Computed values

crystal, symmetry, system, method, remark, magnetic moment [μ_B/atom]
Fe₂Pd₂Ni₅ intermetallic, "C2/m, no. 12", +1.5% biaxial strain in the (010) plane, DFT-HSE06, -, 1.27
Al2 Fe1 Ir2 Mn1 Ti2, "P4̄m2, no. 115", on the lattice of Hf2MnFeIr2Al2, r2SCAN+rVV10, -, 0.60
RhCuF₆ (rhodium copper fluoride), "C2/m, no. 12", C2/m order with 100% unlike pairs, DFT-r2SCAN, -, 0.25
Ba₂MnAl₂O₆ (barium manganese aluminum oxide), "R3̄m, no. 166", -, DFT-HSE06, -, 0.45
wolframite-type NiMoO4, P2/c, at 10 GPa, DFT-r2SCAN, -, 0.33
VCu₃ intermetallic, "P6₃/mmc, no. 194", on the lattice of VPd3, DFT (LDA), -, 0.54
Mn₂CuNiSe₄ (manganese copper nickel selenide), "P4̄2m, no. 111", -, DFT-r2SCAN, doubtful, 0.88
HfZrVS₆ (hafnium zirconium vanadium sulfide), "Cm, no. 8", spins alternating (110) planes, r2SCAN+D3(BJ), -, 0.00
Gd₂MoO₂ (gadolinium molybdenum oxide), "I4/mmm, no. 139", "+2% uniaxial strain along [001], other dimensions held", DFT-PBEsol, -, 3.56
Pt₃Fe₂Ni₂ intermetallic, "Imm2, no. 44", at 15 GPa, DFT-PBEsol, -, 1.00
SrCuCl₄ (strontium copper chloride), "I4/mcm, no. 140", -, r2SCANh, -, 0.17
CaMnF₆ (calcium manganese fluoride), "Fm3̄m, no. 225", -, SCAN, -, 0.37
Cr1 S4 Sb1, -, 2D slab, DFT-PBEsol, not the ground state, 0.44
Mg₃MnO₄ (magnesium manganese oxide), "Pmmm, no. 47", +1.6% biaxial strain in the (010) plane, DFT-HSE06, -, 0.00
scheelite-type samarium arsenate, -, -0.8% biaxial strain in the (001) plane, HSE12, -, 0.83
FePt₂Zn intermetallic, "Pmmm, no. 47", spins up-up-down, DFT (LDA), -, 0.29
iron(II) selenide, "P6₃/mmc, no. 194", -, DFT (LDA), not the ground state, 1.13
manganese mononitride, "I4/mmm, no. 139", -1% biaxial strain in the (001) plane, DFT-r2SCAN, -, 0.00
Mn2FePt9, P-3m1, -, r2SCAN+rVV10, -, 1.17
gadolinium ditelluride, "P4/nmm, no. 129", -, N12-SX, -, 2.34
C5 Si2 Ti2 V1, "P3m1, no. 156", -1.5% biaxial strain in the (11-20) plane, AM05, -, 0.00
Ag2 Mn1 O6 Se1, "R3, no. 146", spins up-up-down, DFT-HSE06, -, 0.10
Au2 Co3 Mn2 N1 Ni1, "Fmm2, no. 42", -0.75% biaxial strain in the (001) plane, r2SCAN+rVV10, -, 1.42
ScAgCu2F8, I-4, "+3.6% biaxial strain in the (001) plane, other dimensions held", DFT-PBEsol, -, 0.17